DFT (r2SCAN) predicts that a neutral indium-site vacancy (site 5 of 6) in In2PSb (space group P3m1) (36 atoms/cell) (remark: doubtful) has a net magnetic moment of the simulation cell (spin only) of 0.033 Bohr magnetons and a largest on-site spin moment of 0.004 Bohr magnetons.

DFT (r2SCAN) predicts that iron on the mercury site in cinnabar HgTe (substitution level 1/12) has a net magnetic moment of the simulation cell (spin only) of 4 Bohr magnetons and a largest on-site spin moment of 3.446 Bohr magnetons.

MS-PBEl predicts that lutetium on the calcium site in matlockite-type CaClH (substitution level 1/8) has a net magnetic moment of the simulation cell (spin only) of 1 Bohr magnetons and a largest on-site spin moment of 0.345 Bohr magnetons.

hybrid DFT (HSE06) predicts that erbium on the indium site in As3Ga5InP3 (space group P3m1) (substitution level 1/4) has a net magnetic moment of the simulation cell (spin only) of 3 Bohr magnetons and a largest on-site spin moment of 3.005 Bohr magnetons.

LAK predicts that bismuth on the sulfur site in MgZn3S4 (magnesium zinc sulfide) (space group P-43m) (substitution level 1/16) has a net magnetic moment of the simulation cell (spin only) of 1 Bohr magnetons and a largest on-site spin moment of 0.523 Bohr magnetons.

DFT (r2SCAN) gives Ge substituting for P in ε-VPO5 (space group Cc) (1 in 4) a net magnetic moment of the simulation cell (spin only) of 1 Bohr magnetons and a largest on-site spin moment of 0.288 Bohr magnetons.

optB88-vdW predicts that Y substituting for Mo in MoO3-II (space group P21/m) (1 in 8) has a net magnetic moment of the simulation cell (spin only) of 3 Bohr magnetons and a largest on-site spin moment of 1.231 Bohr magnetons.

r²SCAN+rVV10 gives a neutral Sc vacancy (site 2 of 3) in Sc5AlN6 (space group Cmmm) (24-atom cell) (remark: doubtful: the moment doesn't fit the electron count, so bands are partly filled on this k-mesh) a net magnetic moment of the simulation cell (spin only) of 1.656 Bohr magnetons and a largest on-site spin moment of 0.321 Bohr magnetons.

DFT (PBEsol) gives vanadium on the chromium site in Rb2NaCrCl6 (rubidium sodium chromium chloride) (space group Fm-3m) (substitution level 1/4) a net magnetic moment of the simulation cell (spin only) of 11 Bohr magnetons and a largest on-site spin moment of 2.807 Bohr magnetons.

r²SCAN+D3(BJ) gives strontium on the sodium site in Cs2NaLi3As2 (cesium sodium lithium arsenide) (space group Pm) (substitution level 1/4) (remark: doubtful: the moment doesn't fit the electron count, so bands are partly filled on this k-mesh) a net magnetic moment of the simulation cell (spin only) of 0.750 Bohr magnetons and a largest on-site spin moment of 0.061 Bohr magnetons.

DFT (r2SCAN) gives germanium on the aluminum site in normal spinel Al2MgO4 (substitution level 1/16) a net magnetic moment of the simulation cell (spin only) of 1 Bohr magnetons and a largest on-site spin moment of 0.292 Bohr magnetons.

AM05 gives yttrium on the zirconium site in Br2Cl4Rb2Zr (space group C2/m) (substitution level 1/4) (remark: doubtful: the moment doesn't fit the electron count, so bands are partly filled on this k-mesh) a net magnetic moment of the simulation cell (spin only) of 0.795 Bohr magnetons and a largest on-site spin moment of 0.126 Bohr magnetons.

PBEsol+D3 predicts that F substituting for O (site 2 of 4) in CaSbO4 (space group P-1) (1 in 16) has a net magnetic moment of the simulation cell (spin only) of 1 Bohr magnetons and a largest on-site spin moment of 0.272 Bohr magnetons.

DFT (r2SCAN) gives bismuth on the barium site (8-fold site) in Ba2TiO4 (barium titanium oxide) (space group P21/c) (substitution level 1/8) a net magnetic moment of the simulation cell (spin only) of 1 Bohr magnetons and a largest on-site spin moment of 0.187 Bohr magnetons.

DFT-LDA predicts that lead on the arsenic site (site 1 of 2) in As2Rb2SSe3 (space group P1) (substitution level 1/8) has a net magnetic moment of the simulation cell (spin only) of 1 Bohr magnetons and a largest on-site spin moment of 0.262 Bohr magnetons.

hybrid DFT (HSE06) gives a neutral phosphorus-site vacancy (site 1 of 5) in Al5As3Ga3P5 (space group Cm) (32 atoms/cell) (remark: doubtful) a net magnetic moment of the simulation cell (spin only) of 0.000 Bohr magnetons and a largest on-site spin moment of 0.000 Bohr magnetons.

DD-RSH-CAM gives chromium on the magnesium site (6-fold site) in Mg3Nb6O11 (magnesium niobium oxide) (space group P-3m1) (substitution level 1/6) (remark: doubtful) a net magnetic moment of the simulation cell (spin only) of 2 Bohr magnetons.

GAM predicts that chlorine on the selenium site in NaAg3TiSe4 (sodium silver titanium selenide) (space group P-43m) (substitution level 1/16) has a net magnetic moment of the simulation cell (spin only) of 1 Bohr magnetons and a largest on-site spin moment of 0.894 Bohr magnetons.

PBEsol+SOC gives Cr substituting for V in TaVO5 (space group Pnma) (1 in 4) a net magnetic moment of the simulation cell (spin only) of 0.999 Bohr magnetons, a largest on-site spin moment of 0.748 Bohr magnetons and a magnitude of the largest atomic orbital magnetic moment of 0.049 Bohr magnetons.

DFT (PBEsol) gives gallium on the zinc site in N12OP6Zn4 (space group I-43m) (substitution level 1/8) a net magnetic moment of the simulation cell (spin only) of 1 Bohr magnetons and a largest on-site spin moment of 0.173 Bohr magnetons.

DFT (PBEsol) predicts that tantalum on the calcium site in CaV2O6 (calcium vanadium oxide) (space group C2/m) (16.7% Ta doping) has a net magnetic moment of the simulation cell (spin only) of 3 Bohr magnetons and a largest on-site spin moment of 0.512 Bohr magnetons.

DFT (PBEsol) predicts that Bi substituting for Te (site 1 of 2) in Cd6SSe3Te2 (space group Pm) (1 in 8) (remark: doubtful) has a net magnetic moment of the simulation cell (spin only) of 0.248 Bohr magnetons and a largest on-site spin moment of 0.054 Bohr magnetons.

DFT-LDA gives Ir substituting for Mg in Mg2PN3 (space group Cmc21) (1 in 12) a net magnetic moment of the simulation cell (spin only) of 0.999 Bohr magnetons and a largest on-site spin moment of 0.566 Bohr magnetons.

vdW-DF2 gives bismuth on the lead site in Ba-Ca-Pb compound BaCaPb (space group Pnma) (substitution level 1/8) (remark: doubtful) a net magnetic moment of the simulation cell (spin only) of 0.446 Bohr magnetons and a largest on-site spin moment of 0.007 Bohr magnetons.